First-principles data

LiNiCoO3 in C2/m was studied in r2SCAN+U, where its volume equals 8.5 Å³ per atom.

CaYAlO4 in I4mm was studied in DFT (PBE), where its volume equals 11.4 Å³ per atom.

Within DFT (PBE), WSi2N4 in P6_3/mmc is found to have a volume of 11.4 Å³ per atom.

SrCa2Br6 in Pbcn was studied in r2SCAN+rVV10, where its volume equals 32.3 Å³ per atom.

Within DFT (r2SCAN), LaCdAl2 in Cmcm is found to have a volume of 24.0 Å³ per atom.

Within DFT (r2SCAN), defect chalcopyrite ZnGa2S4 in I-4 is found to have a volume of 20.9 Å³ per atom.

ZrTa2Si in I4_1/amd was studied in DFT (PBE), where its volume equals 18.4 Å³ per atom.

Mn5Co2Ga in Pmn2_1 was studied in DFT (r2SCAN), where its volume equals 13.0 Å³ per atom.